Simulation summary

We ran PET-OMat-S (machine-learned potential) on the (001) surface of WCr2Si6 (C222) (12.8 Å film) and found that its surface energy is 1.63 J/m².
We ran PBEsol on the (100) facet of orthorhombic VTiO₄ (Cmmm) (12.9 Å thick layer) and found that its surface energy is 0.42 J/m².
When the (110) surface of antifluorite Rb2Se (Fm-3m) (5.7 Å film) is calculated with r2SCAN+D3(BJ)-ATM, the surface energy is 0.27 J/m².
We ran RPBE on the (001) facet of monoclinic ScAlO₃ (scandium orthoaluminate) (C2/m) (12.8 Å thick layer) (remark: doubtful: it includes the strain energy of another functional's geometry) and found that its surface energy is 0.89 J/m².
When the (100) facet of tetragonal ThHfSi₂O₈ (I-4m2) (6.9 Å thick layer) is calculated with MACE-MPA-0 (machine-learned potential), the surface energy is 0.73 J/m².
Measurements on Co (Fm-3m) find a mean surface energy of 2.282 J/m² (high temperature, near melting point). When the (0001) facet of dhcp cobalt metal (6.0 Å thick layer) is calculated with PBEsol, the surface energy is 2.53 J/m².
When the (11-20) surface of WC-type NbN (P-6m2) (7.3 Å film) is calculated with PBE (remark: doubtful: it includes the strain energy of another functional's geometry), the surface energy is 3.03 J/m².
We ran MACE-MPA-0 (machine-learned potential) on the (11-20) facet of rhombohedral Sn₂AuIrZr₂ (R3m) (6.8 Å thick layer) and found that its surface energy is 1.35 J/m².